| formula | symmetry | case | functional | remark | result |
|---|---|---|---|---|---|
| hafnium zirconium nickel silicide (Hf2ZrNi4Si4) | Immm, No. 71 | temperature: 300 | r²SCAN | without scattering by electrons; metallic, and in good metals electrons carry most of the heat; the lattice part leaves out scattering by electrons, so may be too high | lattice contribution to the thermal conductivity at 300 K, maximized over direction (Boltzmann equation, r2SCAN functional) 14.80 W m⁻¹ K⁻¹; average lattice thermal conductivity κL at 300 K without isotope scattering (Boltzmann transport equation, r2SCAN) 13.66 W m⁻¹ K⁻¹; κph,a (300 K, r2SCAN BTE) 14.80 W m⁻¹ K⁻¹; lattice thermal conductivity along the b axis at 300 K (BTE, r2SCAN) 10.53 W m⁻¹ K⁻¹; c-axis κ_lat at 300 K from first-principles Boltzmann transport (r²SCAN) 14.13 W m⁻¹ K⁻¹ |
| cesium palladium arsenide (Cs2PdAs2) | Cmcm, No. 63 | temperature: 300 | r2SCAN+rVV10 | - | lattice contribution to the thermal conductivity at 300 K, maximized over direction (Boltzmann equation, r2SCAN functional) 1.00 W m⁻¹ K⁻¹; average lattice thermal conductivity κL at 300 K without isotope scattering (Boltzmann transport equation, r2SCAN) 0.70 W m⁻¹ K⁻¹; four-phonon scattering fraction for heat-carrying modes at 300 K from the Boltzmann transport equation with r2SCAN 16.0 %; cutoff MFP giving half of the total lattice thermal conductivity at 300 K by the BTE with the r2SCAN meta-GGA 8.2 nm; κph,a (300 K, r2SCAN BTE) 0.63 W m⁻¹ K⁻¹; lattice thermal conductivity along the b axis at 300 K (BTE, r2SCAN) 0.47 W m⁻¹ K⁻¹ |